Simulation summary

Task: estimate the r2SCAN+rVV10 result for hexagonal HfRuP (remark: doubtful: the average over energy may be far from the value at the Fermi level itself, and can even change the other way).
Answer: density of states within about 0.2 eV of the Fermi level 0.570 states/eV per atom

Task: estimate the HLE16 result for Sr₂Si₂AsP₃ (space group No. 5) (remark: doubtful).
Answer: mean electron effective mass 0.54 m_e

Task: estimate the mBEEF result for LiAuH₂ (space group No. 166) (+3% [0001] uniaxial strain).
Answer: energy relative to the unstrained cell 1.468 meV/atom and uniaxial stress, positive in tension 2.546 GPa

Task: estimate the PBEsol result for Hg₂Cd₃S₄Se (space group No. 160) (+3% (0001) biaxial strain, out-of-plane dimension fixed).
Answer: lowest optical phonon at the zone centre (negative if imaginary) 23.15 cm⁻¹

Task: estimate the r²SCAN result for MgCrO2 (space group P4/mmm) (remark: not the ground state).
Answer: density 4.531 g/cm³, mean distance to the nearest neighbour 2.133 Å, lattice constant a 3.050 Å, lattice constant c 4.265 Å and mean distance from the Cr site to its 6 nearest neighbours 2.149 Å

Task: estimate the SOGGA result for KRbSnCl₆ (space group No. 156) (remark: doubtful).
Answer: hole mass (harmonic mean over directions) 1.615 m_e

Task: estimate the r2SCAN+D4 result for Mg2ZnN2 (space group I4/mmm) (+1% uniaxial strain along [100]).
Answer: computed smallest direct gap 0.773 eV

Task: estimate the r2SCAN+D3(BJ)-ATM result for TiCu₂Al (space group No. 225) (biaxially strained by -1% in the (110) plane).
Answer: density of states within about 0.2 eV of the Fermi level 0.388 states/eV per atom, mean Fermi velocity 5.419 10⁵ m/s, energy relative to the unstrained cell 2.663 meV/atom and mean in-plane stress, positive in tension -3.307 GPa

Q: What does PBEsol give for Cu₂GaBS₄ (space group No. 82)?
A: The hole mass (harmonic mean over directions) is 0.858 m_e, the shear modulus (Hill average) is 49.01 GPa, the Young's modulus (Hill average) is 127.2 GPa, the elastic constant C11 is 147.2 GPa and the elastic constant C12 is 81.60 GPa.

Task: estimate the LDA result for LaPd₄Zn₂ (space group No. 139).
Answer: density of states within about 0.2 eV of the Fermi level 0.396 states/eV per atom

Q: What does HSE06 give for MgCd₂O₃ (space group No. 164) (biaxially strained by +1.5% in the (0001) plane)?
A: The computed band gap is 2.0 eV.

Task: estimate the r2SCAN+rVV10 result for Cd3MgSe4 (space group R3m).
Answer: computed band gap 1.4 eV

Task: estimate the mBEEF result for Sr₂PdCu (space group No. 160) (biaxially strained by -2% in the (112̄0) plane).
Answer: density of states within about 0.2 eV of the Fermi level 0.651 states/eV per atom and mean Fermi velocity 4.786 10⁵ m/s

Q: What does rSCAN give for Cu2Zn3 (space group P-3m1)?
A: The volume is 14 Å³/atom.

Task: estimate the r2SCAN+rVV10 result for SnTe2 (space group R-3m).
Answer: density of states within about 0.2 eV of the Fermi level 0.543 states/eV per atom and mean Fermi velocity 5.068 10⁵ m/s

Task: estimate the vdW-DF3-opt2 result for LiIn₂BiI₆ (space group No. 146).
Answer: volume 43 Å³/atom

Q: What does HSE06 give for SrZrSO₆ (space group No. 149)?
A: The computed band gap is 4.0 eV.

Q: What does SevenNet-l3i5 (machine-learned potential) give for Zr₂Cu₃In₂ (space group No. 166)?
A: The shear modulus (Hill average) is 13.73 GPa, the Young's modulus (Hill average) is 39.12 GPa, the elastic constant C11 is 115.5 GPa, the elastic constant C12 is 83.11 GPa, the elastic constant C13 is 70.54 GPa and the elastic constant C33 is 106.4 GPa.

Q: What does vdW-DF-cx give for Cu₂ZnSiS₂Te₂ (space group No. 5) (biaxially strained by -1.5% in the (001) plane)?
A: The volume is 22 Å³/atom.

Q: What does r²SCAN give for AgGaSTe (space group No. 24)?
A: The computed smallest direct gap is 1.061 eV.

Task: estimate the PBEsol result for SnSiO4 (space group Pnc2).
Answer: static dielectric constant 17

Q: What does r²SCAN give for CsKScBiTe4 (space group P2/m) (remark: doubtful)?
A: The mean electron effective mass is 0.26 m_e.

Task: estimate the SG4 result for RbAlTe₂ (space group No. 140).
Answer: elastic Debye temperature 166.7 K

Task: estimate the PET-OMAD-S+D3(BJ) (machine-learned potential) result for PSeCl (space group No. 160).
Answer: bulk modulus 35 GPa